Ta2NbCrN4 (P3m1), +1.2% biaxial strain in the (0001) plane; PBE (remark: doubtful); density of states within about 0.2 eV of the Fermi energy: 0.516 states/eV per atom; E_strain: 3.595 meV/atom; average in-plane stress (tensile positive): 3.837 GPa
SnPSe3 (#14), -1% [100] uniaxial strain; PBE; harmonic mean of the directional hole effective masses: 0.827 m_0; E_strain: 0.354 meV/atom; uniaxial normal stress (compression negative): -0.387 GPa
ordered In0.5Ga0.5Se, isolated sheet; r2SCAN (remark: doubtful); VBM depth below vacuum: 6.4 eV
SnSiS2Se2 (P2/m); PBE+D3(BJ) (remark: without LO-TO splitting); maximum zone-center phonon frequency (no LO-TO splitting): 424 1/cm
Al3B5N8 (#156); LDA; density of states within about 0.4 eV of the Fermi energy: 0.167 states/eV per atom
CsSnClI2 (#47), -1.5% strain along the [010] axis, no transverse cell relaxation; GW (G0W0 from PBE); calculated energy band gap: 2.6 eV
ordered CdSe0.5Te0.5 (#115); Stillinger-Weber (force field); mean atomic volume: 31 Å³ per atom
HfSiC2 (#186); LDA; E_f: -0.1 eV per atom